{"formula": "bare W(110)", "case": "reaction Mo(PhEt)2 → C16H19Mo* + H* (by C-H scission; Mo(PhEt)2 = bis(ethylbenzene)molybdenum) at a full inhibitor layer of (dimethylamino)trimethylsilane (bound by SiMe3(NMe2) → SiC5H14N* + ½ H2; 2.0 per nm²), 1.48 nm² cell, gas at 10 Pa", "xc": "transition-state theory on optB88-vdW//r2SCAN+rVV10", "remark": "not checked against measurements; an unconfirmed saddle; other bonds change too; the inhibitors move aside, over an unknown barrier; with estimated vibrations", "Arrhenius activation energy of the surface reaction starting from the adsorbed state at 250 °C [eV]": 1.78, "log k (base 10, k in s⁻¹) for the surface reaction from the adsorbed state at 250 °C": -5.5, "log10 of the rate constant of the reverse reaction in s⁻¹ at 250 °C": 8.6}
{"formula": "amorphous Si3N4 with 4.3 NH2 and 4.3 NH per nm²", "case": "reaction [C2H3O2]* + Mo(MeCp)(CO)2(NO) → [C2H3O2]Mo(MeCp)(CO)(NO)* + CO (Mo(MeCp)(CO)2(NO) = dicarbonyl(methylcyclopentadienyl)(nitrosyl)molybdenum) at a full inhibitor layer of acetic acid (bound by AcOH + NH2* → C2H3O2* + NH3; 4.3 per nm²), 1.16 nm² cell, gas at 10 Pa", "xc": "transition-state theory on optB88-vdW//r2SCAN+rVV10", "remark": "not checked against measurements; an unconfirmed saddle; its edge-sharing tetrahedra may be unusually reactive; one patch of a glass that a learned potential made; the slab has a lower form; with estimated vibrations", "Arrhenius activation energy of the surface reaction starting from the adsorbed state at 250 °C [eV]": 1.91, "log k (base 10, k in s⁻¹) for the surface reaction from the adsorbed state at 250 °C": -6.0, "log10 of the rate constant of the reverse reaction in s⁻¹ at 250 °C": 7.4, "log10 of the reactive sticking probability at 250 °C": -14.7}
{"formula": "dehydrated surface of amorphous SiO2 bearing strained, exposed Si centers and 1.4 free OH groups per square nanometer", "case": "reaction PH2(tBu) → C4H10P* + H* (by P-H scission, with the H going to the surface's O, opening one of the surface's Si-O bonds; PH2(tBu) = (tert-butyl)phosphine), 1.45 nm² supercell, gas pressure 10 Pa", "xc": "transition-state theory on r2SCAN+rVV10", "remark": "this method missed its lab check on sticking probabilities; one patch of a glass that a learned potential made; the slab has a lower form", "Arrhenius activation energy of the surface reaction starting from the adsorbed state at 250 °C [eV]": 0.93, "log10 of the attempt frequency for reaction from the adsorbed state in s⁻¹ at 250 °C": 13.1, "log k (base 10, k in s⁻¹) for the surface reaction from the adsorbed state at 250 °C": 4.1, "log10 of the rate constant of the reverse reaction in s⁻¹ at 250 °C": 3.4, "log10 of the one-way (forward) rate per site in s⁻¹ at 250 °C, with no reverse reaction": 2.0}
{"formula": "pristine Ru(0001)", "case": "reaction Hf(NMe2)4 → C8H23HfN4* + H* (by C-H scission; Hf(NMe2)4 = tetrakis(dimethylamido)hafnium) at a full inhibitor layer of hexafluoroacetylacetone (enol) (bound by Hhfac → C5HO2F6* + ½ H2; 2.5 per nm²), less one molecule per cell,, 1.57 nm² supercell, gas pressure 10 Pa", "xc": "transition-state theory on optB88-vdW//r2SCAN+rVV10", "remark": "not checked against measurements; with estimated vibrations", "Arrhenius activation energy of the surface reaction starting from the adsorbed state at 250 °C [eV]": 0.20, "log k (base 10, k in s⁻¹) for the surface reaction from the adsorbed state at 250 °C": 11.1, "log10 of the rate constant of the reverse reaction in s⁻¹ at 250 °C": 7.7, "log10 of the reactive sticking probability at 250 °C": 0.0}
{"formula": "amorphous Al2O3 with 7.2 OH/nm²", "case": "reaction [C5H9O2]* + MoO2Cl2 → Cl* + [C5H9O2]MoO2Cl* at a full inhibitor layer of pivalic acid (bound by tBuCOOH + OH* → C5H9O2* + H2O; 3.6 per nm²), 1.11 nm² supercell, gas pressure 10 Pa", "xc": "transition-state theory on HSE06-D3(BJ)//r2SCAN+rVV10", "remark": "not checked against measurements; a higher saddle may lie on the way; an unconfirmed saddle; one patch of a glass that a learned potential made; the slab has a lower form; with estimated vibrations", "Arrhenius activation energy of the surface reaction starting from the adsorbed state at 400 °C [eV]": 2.27, "log k (base 10, k in s⁻¹) for the surface reaction from the adsorbed state at 400 °C": -4.6, "log10 of the rate constant of the reverse reaction in s⁻¹ at 400 °C": 4.8, "log10 of the one-way (forward) rate per site in s⁻¹ at 400 °C, with no reverse reaction": -15.1}